C15 TaV2 (space group Fd-3m), Ga substituting for V, 1 in 16
functional: BEEF-vdW
remark: doubtful: it includes the strain energy of another functional's geometry
energy of substitution: -0.69 eV

NbMo5Pt2 (space group P-4m2), Zn substituting for Pt, 1 in 8
functional: DFT (PBEsol)
energy of substitution: 0.60 eV

Chevrel phase CeMo6S8, chromium-for-molybdenum substitution, 1-in-12 replacement
functional: DFT (PBEsol)
energy of substitution: 0.28 eV

rhombohedral MgZnSeTe (space group R3m), phosphorus-for-selenium substitution, 1-in-16 replacement
functional: r2SCAN meta-GGA
energy of substitution: 2.63 eV

monoclinic WAl5 (space group C2/c), molybdenum-for-tungsten substitution, 1-in-6 replacement
functional: r2SCAN+SOC
remark: doubtful: it includes the strain energy of another functional's geometry
energy of substitution: -0.61 eV

rhombohedral Ta3Mo2 (space group R-3m), vanadium-for-tantalum substitution (next to 7 Mo and 7 Ta), 1-in-21 replacement
functional: r2SCAN+D3(BJ)-ATM
energy of substitution: 0.24 eV

monoclinic Sr2HgO2Br2 (space group C2/m), zinc-for-mercury substitution, 1-in-4 replacement
functional: vdW-DF2
remark: doubtful: it includes the strain energy of another functional's geometry
energy of substitution: -2.15 eV

rhombohedral ordered HgS0.25Te0.75 (space group R3m), indium-for-mercury substitution (site 4 of 4), 1-in-16 replacement
functional: MS0
remark: doubtful: it includes the strain energy of another functional's geometry
energy of substitution: -0.22 eV

HfTi5N4 (space group P-1), S substituting for N (next to 1 Hf and 5 Ti), 1 in 12
functional: GAM
remark: doubtful: it includes the strain energy of another functional's geometry
energy of substitution: 2.03 eV

wolframite-type GaTaO4 (space group P2/c), Rh substituting for Ga, 1 in 4
functional: SCAN
remark: doubtful: it includes the strain energy of another functional's geometry
energy of substitution: 2.79 eV

orthorhombic Nb4Cu3 (space group Cmmm), tantalum-for-niobium substitution (15-fold site), 1-in-16 replacement
functional: optPBE-vdW
remark: doubtful: it includes the strain energy of another functional's geometry
energy of substitution: -0.02 eV

hexagonal Nb4GeC2Sb (space group P-6m2), silicon-for-germanium substitution, 1-in-4 replacement
functional: DFT (PBEsol)
energy of substitution: 0.00 eV

tetragonal Sr3Sc2Cu2O5Se2 (space group I4/mmm), antimony-for-selenium substitution, 1-in-4 replacement
functional: optPBE-vdW
remark: doubtful: it includes the strain energy of another functional's geometry
energy of substitution: 1.77 eV

cubic Fr2AgAsBr6 (space group Fm-3m), barium-for-francium substitution, 1-in-8 replacement
functional: DFT (PBEsol)
remark: doubtful
energy of substitution: -1.67 eV

cubic perovskite STO, arsenic-for-oxygen substitution, 1-in-24 replacement
functional: DFT (PBEsol)
remark: doubtful: the cell's symmetry or starting geometry may have kept it from a lower structure
energy of substitution: 9.23 eV

Sr6TiO8 (space group Fm-3m), K substituting for Sr, 1 in 12
functional: HSE06 hybrid DFT
remark: doubtful: it includes the strain energy of another functional's geometry
energy of substitution: 4.98 eV